{"formula": "Zn3Ba3SbAs2H3", "sg": "R3", "xc": "GGA-PBEsol", "remark": "without LO-TO splitting", "highest-frequency Γ mode without LO–TO splitting [cm⁻¹]": 1184}